{"formula": "Sc6Si2Se3S", "sg": "C2/m", "xc": "r²SCAN", "real part of the dielectric function at 633 nm": 3.7, "imaginary dielectric function ε_2(633 nm)": 13}
{"formula": "Ga3PdZr3", "sg": "C2/m, #12", "xc": "r²SCAN", "real part of the dielectric function at 633 nm": -0.05, "imaginary dielectric function ε_2(633 nm)": 16}
{"formula": "NbNiAuAl", "sg": "P4mm", "xc": "r²SCAN", "real part of the dielectric function at 633 nm": 3.7, "imaginary dielectric function ε_2(633 nm)": 18}
{"formula": "Pt4SrY", "sg": "F-43m, #216", "xc": "r²SCAN", "real part of the dielectric function at 633 nm": 0.75, "imaginary dielectric function ε_2(633 nm)": 22}
{"formula": "B6C3Th2Zr", "sg": "P6/mmm, #191", "xc": "r²SCAN", "real part of the dielectric function at 633 nm": 1.3, "imaginary dielectric function ε_2(633 nm)": 13}
{"formula": "Ca4BiSbN", "sg": "I4mm", "xc": "r2SCAN+rVV10", "real part of the dielectric function at 633 nm": 3.8, "imaginary dielectric function ε_2(633 nm)": 0.28}
{"formula": "Fe3Ge2Sn", "sg": "P6/mmm, #191", "xc": "r²SCAN", "real part of the dielectric function at 633 nm": 0.25, "imaginary dielectric function ε_2(633 nm)": 19}
{"formula": "GaTh2", "sg": "I4/mcm, #140", "xc": "r²SCAN", "real part of the dielectric function at 633 nm": -15, "imaginary dielectric function ε_2(633 nm)": 28}
{"formula": "Hf2PZn", "sg": "P2_1/m, #11", "xc": "r²SCAN", "real part of the dielectric function at 633 nm": 4.6, "imaginary dielectric function ε_2(633 nm)": 18}
{"formula": "AlAu3Y2Zn4", "sg": "P-4m2, #115", "xc": "r²SCAN", "real part of the dielectric function at 633 nm": -9.7, "imaginary dielectric function ε_2(633 nm)": 9.2}
{"formula": "Rh2ZnZr", "sg": "P4/mmm, #123", "xc": "r²SCAN", "real part of the dielectric function at 633 nm": 11, "imaginary dielectric function ε_2(633 nm)": 27}
{"formula": "AlMn2V3", "sg": "P4mm, #99", "xc": "r²SCAN", "real part of the dielectric function at 633 nm": 8.0, "imaginary dielectric function ε_2(633 nm)": 23}
{"formula": "NiScZn", "sg": "Cmcm, #63", "xc": "r²SCAN", "real part of the dielectric function at 633 nm": -3.2, "imaginary dielectric function ε_2(633 nm)": 14}
{"formula": "CaIn9Sc2", "sg": "P4/mmm, #123", "xc": "r²SCAN", "real part of the dielectric function at 633 nm": -20, "imaginary dielectric function ε_2(633 nm)": 25}
{"formula": "La2Sn5", "sg": "Cmmm, #65", "xc": "r²SCAN", "real part of the dielectric function at 633 nm": -9.9, "imaginary dielectric function ε_2(633 nm)": 23}
{"formula": "Ni12Si6Sr", "sg": "R-3m, #166", "xc": "r²SCAN", "real part of the dielectric function at 633 nm": -2.4, "imaginary dielectric function ε_2(633 nm)": 17}